DFT results

DFT-r2SCAN predicts that an O atom (bonded to 1 In and 2 Ga; 2.91 Å from the defect) at an O vacancy holding two H (charge 0; as one H on metal and a hydroxyl; the missing O was bonded to 3 In; nearest metals In at 2.0 Å, In at 2.1 Å, In at 2.3 Å, Zn at 3.0 Å and Zn at 3.2 Å) in glassy InGaZnO$_4$ (remark: not checked against measurements; a learned potential made the glass; it may ionize in a larger cell; includes a lasting rearrangement of the glass; with the core hole its sign may differ) has an initial-state O 1s binding-energy shift (relative to its element's mean in the defect-free film) of 0.46 eV and an initial-state O 1s binding-energy shift (relative to the same atom without the defect) of -0.03 eV.